r2SCAN meta-GGA predicts that an ordered Na0.5Li0.5BeP(11-20) slab (P-3m1) (7.3-Å-thick slab) has a surface energy per unit area of 0.8 J/m².
HSE06 hybrid DFT gives a CoHf4P(101) slab (P4/mcc) (6.1-Å-thick slab) (remark: doubtful: it includes the strain energy of another functional's geometry) a surface energy per unit area of 1.9 J/m².
PET-OMAD-S (machine-learned potential) gives the (110) surface of Ti2NbIn (Fm-3m) (11.6 Å film) a surface energy per unit area of 1.7 J/m².
r2SCAN meta-GGA gives the (010) surface of Ti3Se (Cmcm) (4.7 Å film) a surface energy per unit area of 2.0 J/m².
r²SCAN+SOC predicts that a La5Ca(110) slab (P4/mmm) (7.7-Å-thick slab) (remark: doubtful: it includes the strain energy of another functional's geometry) has a surface energy per unit area of 0.7 J/m².
r2SCAN meta-GGA predicts that a Mn3TaTi2(110) slab (P4/mmm) (8.4-Å-thick slab) (remark: doubtful) has a surface energy per unit area of 3.0 J/m².
r2SCAN meta-GGA predicts that a TiHf2O6(001) slab (P42/mnm) (18.7-Å-thick slab) has a surface energy per unit area of 2.1 J/m².
optPBE-vdW predicts that a SnLa4Se3(100) slab (I4/mmm) (15.4-Å-thick slab) (remark: doubtful: it includes the strain energy of another functional's geometry) has a surface energy per unit area of 0.6 J/m².
PET-OMat-S (machine-learned potential) predicts that a cobalt phosphosulfide(010) slab (P21/c) (13.4-Å-thick slab) has a surface energy per unit area of 1.2 J/m².
rMS-RPBEl gives a BaSrCdPBi(110) slab (Cmc21) (13.3-Å-thick slab) (remark: doubtful: it includes the strain energy of another functional's geometry) a surface energy per unit area of 0.6 J/m².
WC gives a rhombohedral europium oxyfluoride(0001) slab (6.4-Å-thick slab) (remark: doubtful: it includes the strain energy of another functional's geometry) a surface energy per unit area of 1.0 J/m².
DFT (PBEsol) gives a RhWV2(110) slab (P4/mmm) (6.4-Å-thick slab) a surface energy per unit area of 2.9 J/m².
HISS predicts that the (100) surface of Rh2Pd13 (P-1) (9.0 Å film) (remark: doubtful: it includes the strain energy of another functional's geometry) has a surface energy per unit area of 1.6 J/m².
DFT (PBEsol) gives a Co6VGe6(10-11) slab (P6/mmm) (3.7-Å-thick slab) a surface energy per unit area of 1.7 J/m².
r2SCAN meta-GGA gives the (100) surface of SrLa2S2F4 (I4/mmm) (8.0 Å film) a surface energy per unit area of 0.8 J/m².
DFT (PBEsol) gives a Mo3Tb2Si4(010) slab (P21/c) (10.2-Å-thick slab) a surface energy per unit area of 2.3 J/m².